DFT results

a-SiO2 (4.1 Si-CH3/nm²), surface O atom (bonded to 2 Si; 1.6 Å below the surface's top heavy atom; one of 14 alike) | r2SCAN+rVV10 (remark: one small patch, and a learned potential made the glass) | shortest O–Si bond length 1.63 Å | maximum O–Si bond length 1.64 Å